DD-r2SCANH gives COS (R3m) a computed energy gap of 8.65 eV.

As measured, Bi2GeO5 (orthorhombic, Cmc21) has an optical gap of 3.35 eV (powder, nanostructure, from absorption edge near 370 nm, nanosheet microflowers, UV-vis diffuse reflectance). HSE06 hybrid DFT predicts that Bi2GeO5 (Cmc21) (+3% biaxial strain in the (001) plane) has a computed energy gap of 3.83 eV.

HSE06 hybrid DFT gives L10 RhV (+2% uniaxial strain along [100], other dimensions held) a computed energy gap of 0.00 eV.

HSE06+D3(BJ) gives DyIBr (P21/m) (remark: doubtful) a computed energy gap of 1.17 eV.

HSE06 hybrid DFT predicts that TiCdTeO6 (P-31m) has a computed energy gap of 0.00 eV.

RS-DDH gives Cs3SbF6 (R3) a computed energy gap of 7.65 eV.

DFT (PBEsol) predicts that BiCu2AgF8 (I-4) (-3.6% uniaxial strain along [110]) has a computed energy gap of 0.00 eV.

HSEsol predicts that Cu3RhLa4 (Pmm2) has a computed energy gap of 0.00 eV.

HISS gives D022 Al3V a computed energy gap of 0.00 eV.

HSE06 hybrid DFT predicts that HfZrTi2O8 (Cm) has a computed energy gap of 4.28 eV.

DFT (PBEsol) predicts that In9Zn3SrBa2 (Fmm2) has a computed energy gap of 0.00 eV.

DFT (PBEsol) gives Au3V (P63/mmc) (remark: not the ground state) a computed energy gap of 0.00 eV.

MS-B86bl predicts that Pb2AlLiO6 (R3) has a computed energy gap of 1.10 eV.

HSE06 hybrid DFT predicts that RbTl2TaSe4 (I-42m) has a computed energy gap of 2.84 eV.

DFT-LDA gives CoMoTiNb (P4mm) a computed energy gap of 0.00 eV.

r2SCAN meta-GGA predicts that Ir4NbMg3 (I4/mmm) has a computed energy gap of 0.00 eV.